Q: What does r²SCAN give for Ni₄MgCa₂Sb₃ [P4̄m2]?
A: The bare Drude plasma energy is 4.00 eV, the unscreened plasma energy (minimum over polarisation directions) is 3.73 eV, the lowest plasmon excitation energy is 14.70 eV, the −ε1/ε2 at 633 nm is 0.36, the solar absorptance at zero transmittance is 45 % and the fraction of daylight transmitted by a 10-nm-thick film is 43 %.

Task: estimate the r²SCAN result for AlAu₄Ag₂ [Cmmm].
Answer: bare Drude plasma energy 6.96 eV, unscreened plasma energy (minimum over polarisation directions) 5.95 eV, −ε1/ε2 at 633 nm 1.6, solar absorptance at zero transmittance 20 %, fraction of daylight transmitted by a 10-nm-thick film 31 % and spectral width of the hyperbolic regime 0.00 eV

Q: What does r²SCAN give for HfNbSi2P2 [P4mm]?
A: The bare Drude plasma energy is 3.92 eV, the unscreened plasma energy (minimum over polarisation directions) is 2.11 eV, the lowest plasmon excitation energy is 19.90 eV, the solar absorptance at zero transmittance is 51 %, the fraction of daylight transmitted by a 10-nm-thick film is 25 % and the spectral width of the hyperbolic regime is 0.00 eV.

Q: What does r²SCAN give for Al₉Ni₃Y₂ [Cmcm]?
A: The bare Drude plasma energy is 2.13 eV, the unscreened plasma energy (minimum over polarisation directions) is 1.87 eV, the lowest plasmon excitation energy is 16.17 eV, the solar absorptance at zero transmittance is 44 %, the fraction of daylight transmitted by a 10-nm-thick film is 14 % and the spectral width of the hyperbolic regime is 0.00 eV.

Q: What does r²SCAN give for Pt₄Sc₃Ca [P4/mmm]?
A: The bare Drude plasma energy is 6.61 eV, the lowest plasmon excitation energy is 11.31 eV, the −ε1/ε2 at 633 nm is 0.84, the solar absorptance at zero transmittance is 33 %, the fraction of daylight transmitted by a 10-nm-thick film is 47 % and the spectral width of the hyperbolic regime is 0.00 eV.

Task: estimate the r²SCAN result for SrIn6Sn2 [P4/mmm].
Answer: bare Drude plasma energy 5.22 eV, unscreened plasma energy (minimum over polarisation directions) 5.08 eV, lowest plasmon excitation energy 11.26 eV, −ε1/ε2 at 633 nm 1.0, solar absorptance at zero transmittance 22 % and fraction of daylight transmitted by a 10-nm-thick film 15 %

Q: What does r²SCAN give for BiPt₁₂Mg₃ [P4/mmm]?
A: The bare Drude plasma energy is 4.02 eV, the unscreened plasma energy (minimum over polarisation directions) is 3.00 eV, the lowest plasmon excitation energy is 19.51 eV, the −ε1/ε2 at 633 nm is 0.17, the solar absorptance at zero transmittance is 36 % and the fraction of daylight transmitted by a 10-nm-thick film is 16 %.

Q: What does r²SCAN give for PtRhGd [Imma]?
A: The bare Drude plasma energy is 4.04 eV, the unscreened plasma energy (minimum over polarisation directions) is 3.92 eV, the −ε1/ε2 at 633 nm is 0.13, the solar absorptance at zero transmittance is 38 %, the fraction of daylight transmitted by a 10-nm-thick film is 17 % and the spectral width of the hyperbolic regime is 0.00 eV.

Task: estimate the r²SCAN result for ZnAu₇Ba₂ [P4̄m2].
Answer: bare Drude plasma energy 4.10 eV, unscreened plasma energy (minimum over polarisation directions) 3.10 eV, −ε1/ε2 at 633 nm 0.43, solar absorptance at zero transmittance 41 %, fraction of daylight transmitted by a 10-nm-thick film 36 % and spectral width of the hyperbolic regime 0.00 eV

Task: estimate the r²SCAN result for MoHf₄S [C2/m].
Answer: bare Drude plasma energy 3.28 eV, unscreened plasma energy (minimum over polarisation directions) 2.60 eV, lowest plasmon excitation energy 19.64 eV, solar absorptance at zero transmittance 46 %, fraction of daylight transmitted by a 10-nm-thick film 19 % and spectral width of the hyperbolic regime 0.00 eV

Task: estimate the r²SCAN result for NiMgAs [Pnma].
Answer: bare Drude plasma energy 3.82 eV, unscreened plasma energy (minimum over polarisation directions) 2.39 eV, lowest plasmon excitation energy 17.90 eV, solar absorptance at zero transmittance 52 %, fraction of daylight transmitted by a 10-nm-thick film 35 % and spectral width of the hyperbolic regime 0.00 eV

Task: estimate the r²SCAN result for GaRh₂CaSi [P4/nmm].
Answer: bare Drude plasma energy 4.47 eV, unscreened plasma energy (minimum over polarisation directions) 4.01 eV, lowest plasmon excitation energy 14.51 eV, −ε1/ε2 at 633 nm 0.50, solar absorptance at zero transmittance 37 % and fraction of daylight transmitted by a 10-nm-thick film 30 %